DFT results

compound, space group, system, theory, surface formation energy [J/m^2]
B2 CoSi (1 1 1) surface, -, half a plane of Si termination above Co, DFT (r2SCAN), 1.52
rock-salt YSe, Fm-3m, "(110) surface, ending in half a plane of YSe over YSe", DFT (r2SCAN), 0.81